Simulation summary

formula, space group, case, functional, result
groatite (NaCaMn2(HPO4)2(PO4)), -, "(010) surface, top layer half a plane of H4O4, then Na", r2SCAN+U, position of filled surface states above the valence band edge 0.17 eV; E_CBM − ESS (lowest unoccupied surface state) 0.29 eV; isotropic part of the surface stress tensor (positive for tension) 1.1 N/m
Ni0.75Ca0.25Nb2O6, Pbcn, randomly mixed alloy, r2SCAN+U, V/N 11.6 Å³ per atom